Calculated properties

Calculations on AgNiPd2O6 (C2/m, monoclinic) with r²SCAN yield a theoretical density of 6.01 g/cm³, a decomposition energy ΔEd (compound minus competing phases) of 42 meV/atom and a cohesive energy Ec of 3.85 eV per atom.
Calculations on ZrNbO4 (C2/m, monoclinic) with r²SCAN+rVV10 yield a theoretical density of 5.85 g/cm³, a decomposition energy ΔEd (compound minus competing phases) of 67 meV/atom and a cohesive energy Ec of 7.28 eV per atom.
With r²SCAN+U, we obtain for crichtonite-type BaMn3Ti18O38 a theoretical density of 4.46 g/cm³ and a decomposition energy ΔEd (compound minus competing phases) of -1 meV/atom.
Calculations on ScSe3 (Cmcm) with optB86b-vdW yield a theoretical density of 5.54 g/cm³, a decomposition energy ΔEd (compound minus competing phases) of 34 meV/atom and a DOS at EF of 0.19 per eV per atom.